Computed values

Sc3Cu4Ga7 (C2/m) was studied in DFT-r2SCAN, where its elastic constant (C11) equals 188 GPa, its elastic constant (C12) equals 67.9 GPa, its elastic constant (C13) equals 45.0 GPa, its elastic constant (C22) equals 193 GPa, its elastic constant (C23) equals 81.7 GPa and its elastic constant (C33) equals 192 GPa.
Within r2SCAN+rVV10, CsTbZnSe3 (Cmcm) is found to have an elastic constant (C44) of 9.8 GPa, an elastic constant (C55) of 24.9 GPa and an elastic constant (C66) of 17.9 GPa.
Within DFT-r2SCAN, In6Ga2Bi (C2/m) is found to have an elastic constant (C44) of 13.4 GPa, an elastic constant (C55) of 5.0 GPa, an elastic constant (C66) of -0.1 GPa, an elastic constant (C15) of 0.0 GPa, an elastic constant (C25) of -1.4 GPa and an elastic constant (C35) of -1.6 GPa.
Within r2SCAN+U, Pr3Mn2Sb3O14 (R-3m) is found to have an elastic constant (C11) of 280 GPa, an elastic constant (C12) of 105 GPa, an elastic constant (C13) of 114 GPa, an elastic constant (C33) of 280 GPa, an elastic constant (C44) of 92.4 GPa and an elastic constant (C14) of 7.4 GPa.
Within DFT-r2SCAN, In6S7 (P2_1/m) is found to have an elastic constant (C11) of 78.7 GPa, an elastic constant (C12) of 27.2 GPa, an elastic constant (C13) of 30.9 GPa, an elastic constant (C22) of 94.2 GPa, an elastic constant (C23) of 30.1 GPa and an elastic constant (C33) of 58.9 GPa.
Within r2SCAN+rVV10, C7H3N2O6Rb (C2/c) (remark: elastically unstable) is found to have an elastic constant (C44) of 0.6 GPa, an elastic constant (C55) of 6.3 GPa, an elastic constant (C66) of 0.8 GPa, an elastic constant (C15) of -1.3 GPa, an elastic constant (C25) of -1.5 GPa and an elastic constant (C35) of -6.1 GPa.
Within DFT-r2SCAN, La8AgAu2 (C2/m) is found to have an elastic constant (C46) of 0.9 GPa.
Within r2SCAN+U, Ba2Fe6O11 (Pnnm) is found to have an elastic constant (C11) of 169 GPa, an elastic constant (C12) of 68.0 GPa, an elastic constant (C13) of 80.7 GPa, an elastic constant (C22) of 131 GPa, an elastic constant (C23) of 62.8 GPa and an elastic constant (C33) of 185 GPa.
Ca2NF (R-3m) was studied in DFT-r2SCAN, where its elastic constant (C11) equals 169 GPa, its elastic constant (C12) equals 42.8 GPa, its elastic constant (C13) equals 36.7 GPa, its elastic constant (C33) equals 115 GPa, its elastic constant (C44) equals 38.5 GPa and its elastic constant (C14) equals -8.3 GPa.
Within r2SCAN+rVV10, C4H7LiO2 (P2_1/c) is found to have an elastic constant (C11) of 22.7 GPa, an elastic constant (C12) of 9.4 GPa, an elastic constant (C13) of 10.6 GPa, an elastic constant (C22) of 28.9 GPa, an elastic constant (C23) of 10.2 GPa and an elastic constant (C33) of 15.6 GPa.
ZrTi2Pd4Sb4 (I-42m) was studied in DFT-r2SCAN, where its elastic constant (C11) equals 157 GPa, its elastic constant (C12) equals 96.2 GPa, its elastic constant (C13) equals 93.6 GPa, its elastic constant (C33) equals 150 GPa, its elastic constant (C44) equals 49.8 GPa and its elastic constant (C66) equals 55.7 GPa.
LaCuF6 (R-3) was studied in DFT-r2SCAN, where its elastic constant (C11) equals 38.3 GPa, its elastic constant (C12) equals 2.9 GPa, its elastic constant (C13) equals 17.2 GPa, its elastic constant (C33) equals 59.6 GPa, its elastic constant (C44) equals 31.6 GPa and its elastic constant (C14) equals -11.6 GPa.
Na2Li3CoO4 (Pnnm) was studied in r2SCAN+U, where its elastic constant (C44) equals 41.0 GPa, its elastic constant (C55) equals 58.8 GPa and its elastic constant (C66) equals 44.9 GPa.
Within DFT-r2SCAN, La2Cu3ZnGe4 (P-4m2) is found to have an elastic constant (C11) of 159 GPa, an elastic constant (C12) of 55.5 GPa, an elastic constant (C13) of 75.1 GPa, an elastic constant (C33) of 144 GPa, an elastic constant (C44) of 61.3 GPa and an elastic constant (C66) of 50.6 GPa.
MgCo4(P2O7)4 (P1) was studied in r2SCAN+U, where its elastic constant (C45) equals 5.9 GPa, its elastic constant (C46) equals 5.1 GPa and its elastic constant (C56) equals -5.8 GPa.
WCr (Imma) was studied in DFT-r2SCAN, where its elastic constant (C44) equals 169 GPa, its elastic constant (C55) equals 115 GPa and its elastic constant (C66) equals 114 GPa.